tetragonal Mg3S2Se [I-4m2], neutral missing selenium atom, 30-site supercell, all Δμ = 0 relative to the elemental phases | DFT (LDA) (remark: doubtful: it includes the strain energy of another functional's geometry) | defect formation energy 3.96 eV
Mo3Te5Se, sheet | DFT-PBE | mean distance to the nearest neighbour 2.653 Å | height between the outermost atoms 3.699 Å | lattice constant a 6.084 Å | mean distance from Te to its 3 nearest neighbours 2.735 Å | mean distance from Se to its 3 nearest neighbours 2.549 Å
trigonal SnZrS4 [P3m1], indium-on-tin substitution, 1/4 substitution | r2SCAN+rVV10 (remark: doubtful: the moment doesn't fit the electron count, so bands are partly filled on this k-mesh) | net spin moment of the cell 0.628 μB | largest spin moment on one atom 0.071 μB
monoclinic Sb8Te5S7 [Pm] | PBE+D3(BJ) | mean distance from Te to its 2 nearest neighbours 2.933 Å
hexagonal CuCo [P-6m2], (11-20) slab, 6.2 Å thick layer | DFT-PBE | net moment 0.89 μB/atom
monoclinic Al2Cu3 [C2/m] | DFT-r2SCAN | theoretical band gap 0.00 eV; vs measured: Al2Cu3 (δ): band gap 0 eV (metallic, no gap)
rhombohedral AlGa2InO6 [R3], tin-on-indium substitution, 1/4 substitution | DFT-PBE | theoretical widest gap near the Fermi level 2.406 eV | theoretical gap between filled and empty levels 0.000 eV
matlockite-type BaFCl [P4/nmm] | PBE0@PBE | theoretical widest gap near the Fermi level 7.649 eV | theoretical gap between filled and empty levels 7.649 eV